## PbBaSi2O6 (space group P21, #4), (001) slab
r2SCAN+rVV10 results
surface energy: 0.5 J/m²